Compound; Space group; Method; Result
monoclinic CaHPO₃·H₂O; P2₁/c, no. 14; r²SCAN+rVV10; "m* of holes at 9° from the c-axis 5.1 m₀; effective hole mass parallel to b 13 m₀; hole effective mass mh* at 9° from the (100) normal 29 m₀"
rhombohedral RaHgO₂; R3̄m, no. 166; r²SCAN+rVV10; "hole effective mass in the ab plane 2.2 m₀; hole effective mass along c 1.0 m₀"
tetragonal Na₃AuO₂; P4₂/mnm, no. 136; r2SCAN; "hole effective mass in the ab plane 5.2 m₀; hole effective mass along c 6.0 m₀"
monoclinic Cs₃PbPu₂O₉; Cm, no. 8; r2SCAN; "m* of holes at 3° from the c-axis 4.1 m₀; effective hole mass parallel to b 8.7 m₀"
tetragonal CoMnTeO₆; P4₂nm, no. 102; r²SCAN+U; "hole effective mass in the ab plane 2.5 m₀; hole effective mass along c 3.8 m₀"
rhombohedral Rb₂AgNp₃O₁₂; R3̄m, no. 166; r2SCAN; "hole effective mass in the ab plane 8.8 m₀; hole effective mass along c 11 m₀"
C10H12CdN2O8S2; P21/c; r²SCAN+rVV10; "mh* (∥ a) 2.9 m₀; effective hole mass parallel to b 6.4 m₀; hole effective mass mh* normal to the (001) plane 23 m₀"
CsRb2PaS4; C2/m; r²SCAN+rVV10; "m* of holes at 3° from the c-axis 1.2 m₀; effective hole mass parallel to b 1.7 m₀; hole effective mass mh* at 3° from the (100) normal 16 m₀"